Calculations on ZnGaAlO₄ in P4₁22 with r2SCAN yield a density of 5.44 g/cm³, an energy above competing phases of 4 meV/atom and a cohesive energy of 5.20 eV/atom. With r2SCAN+rVV10, we obtain for InGa₃ in I-42d a density of 6.63 g/cm³, an energy above competing phases of 103 meV/atom, a cohesive energy of 2.83 eV/atom and a states at Fermi level of 0.36 per eV per atom. With r2SCAN, we obtain for ZnIn₂Ge₃O₁₀ in Amm2 a density of 5.37 g/cm³, an energy above competing phases of 113 meV/atom and a cohesive energy of 4.57 eV/atom. With r2SCAN, we obtain for Be₁₂BC₇ in R-3 a density of 2.48 g/cm³, an energy above competing phases of 221 meV/atom and a cohesive energy of 5.30 eV/atom. Calculations on Rb₃NaSrCl₆ in R-3c with r2SCAN+rVV10 yield a density of 2.85 g/cm³, an energy above competing phases of 33 meV/atom and a cohesive energy of 3.63 eV/atom. With r2SCAN+U, we obtain for Ba₅FeMo₄O₂₀ in I4₁/a a density of 4.83 g/cm³ and an energy above competing phases of 38 meV/atom. Calculations on YScGa₃ in Cmcm with r2SCAN yield a density of 5.54 g/cm³, an energy above competing phases of 9 meV/atom, a cohesive energy of 4.06 eV/atom and a states at Fermi level of 0.44 per eV per atom. With r2SCAN+rVV10, we obtain for MgHgTe₂ in I-42d a density of 5.86 g/cm³, an energy above competing phases of 15 meV/atom and a cohesive energy of 2.47 eV/atom. With r2SCAN, we obtain for Li₂CaO₂ in P-3m1 a density of 2.74 g/cm³, an energy above competing phases of 24 meV/atom and a cohesive energy of 4.63 eV/atom. As measured, Fe3Si (D0_3, Fm-3m) has a density of 7.25 g/cm³ (from lattice parameters). Calculations on Fe₃Si in Pm-3m with r2SCAN yield a density of 6.98 g/cm³, an energy above competing phases of 14 meV/atom, a cohesive energy of 4.87 eV/atom and a states at Fermi level of 0.48 per eV per atom. With r2SCAN, we obtain for Ti₃Ge in I-4 a density of 5.36 g/cm³, an energy above competing phases of 16 meV/atom, a cohesive energy of 4.97 eV/atom and a states at Fermi level of 0.82 per eV per atom. With r2SCAN, we obtain for Hf3Si2N2 in P63/mmc a density of 10.65 g/cm³, an energy above competing phases of 287 meV/atom, a cohesive energy of 6.49 eV/atom and a states at Fermi level of 0.24 per eV per atom. Calculations on Ac₃BiS₃ in R3c with r2SCAN+rVV10 yield a density of 8.04 g/cm³, an energy above competing phases of 62 meV/atom and a cohesive energy of 5.46 eV/atom. With PBEsol, we obtain for Y₃O₂ in P6₃/mmc a density of 4.64 g/cm³, an energy above competing phases of 85 meV/atom and a states at Fermi level of 0.39 per eV per atom. Calculations on BaSc₃S₄ in R-3m with r2SCAN yield a density of 4.06 g/cm³, a cohesive energy of 5.36 eV/atom and a states at Fermi level of 0.513 per eV per atom. Calculations on PdReN₂ in P-6m2 with r2SCAN yield a density of 11.96 g/cm³, an energy above competing phases of -122 meV/atom, a cohesive energy of 5.47 eV/atom and a states at Fermi level of 0.19 per eV per atom. Calculations on InGaW6Te6 in P-6 with r2SCAN yield a density of 9.40 g/cm³, an energy above competing phases of 131 meV/atom and a cohesive energy of 4.82 eV/atom. With r2SCAN, we obtain for NaHf₁₂Ru₁₀Bi₄ in P4/mmm a density of 12.29 g/cm³, an energy above competing phases of 30 meV/atom, a cohesive energy of 6.21 eV/atom and a states at Fermi level of 0.34 per eV per atom. With PBEsol, we obtain for LiMgCuAl in F-43m a density of 3.48 g/cm³, an energy above competing phases of 6 meV/atom and a states at Fermi level of 0.24 per eV per atom. With r2SCAN, we obtain for NdPaO₄ in R-3m a density of 8.83 g/cm³ and an energy above competing phases of -172 meV/atom. With r2SCAN+rVV10, we obtain for LiBaMgSiN₃ in C2/m a density of 4.29 g/cm³, an energy above competing phases of 53 meV/atom and a cohesive energy of 4.67 eV/atom. Calculations on Pb₂WO₅ in Cc with r2SCAN+rVV10 yield a density of 9.60 g/cm³, an energy above competing phases of 11 meV/atom and a cohesive energy of 5.50 eV/atom. Calculations on Sm₂MgPdO₆ in P2₁/c with r2SCAN yield a density of 7.42 g/cm³ and an energy above competing phases of -32 meV/atom. Calculations on KBa₂Au₄ in I-42d with r2SCAN yield a density of 8.00 g/cm³, an energy above competing phases of 95 meV/atom, a cohesive energy of 3.26 eV/atom and a states at Fermi level of 0.34 per eV per atom. Calculations on LiV₂₆N₂₇ in P-6m2 with r2SCAN yield a density of 6.19 g/cm³, an energy above competing phases of 32 meV/atom, a cohesive energy of 5.96 eV/atom and a states at Fermi level of 0.09 per eV per atom. Calculations on Pb₇PdAl₁₆Se₁₆S₁₆ in C2 with HSEsol yield a density of 4.67 g/cm³. Calculations on In₃BO₃ in P6₃/m with r2SCAN yield a density of 5.90 g/cm³, an energy above competing phases of 147 meV/atom, a cohesive energy of 4.62 eV/atom and a states at Fermi level of 0.20 per eV per atom. Calculations on ThScAl in I4/mmm with r2SCAN yield a density of 6.47 g/cm³, an energy above competing phases of 71 meV/atom, a cohesive energy of 4.77 eV/atom and a states at Fermi level of 0.96 per eV per atom. With r2SCAN, we obtain for Mn₃Co₂Te in Cmcm a density of 7.54 g/cm³, an energy above competing phases of 159 meV/atom, a cohesive energy of 3.74 eV/atom and a states at Fermi level of 0.28 per eV per atom. In experiments on TaSbO4 (Pna21), the density is 7.46 g/cm³ (stibiotantalite). Calculations on TaSbO₄ in Pna2₁ with r2SCAN yield a density of 7.49 g/cm³, an energy above competing phases of -35 meV/atom and a cohesive energy of 6.07 eV/atom. With r2SCAN, we obtain for K4Mo14N21 in R3 a density of 5.98 g/cm³, an energy above competing phases of 92 meV/atom, a cohesive energy of 5.17 eV/atom and a states at Fermi level of 0.21 per eV per atom. Calculations on Ti9Mo6N14 in P63/mcm with r2SCAN yield a density of 6.90 g/cm³, an energy above competing phases of 77 meV/atom, a cohesive energy of 6.25 eV/atom and a states at Fermi level of 0.49 per eV per atom.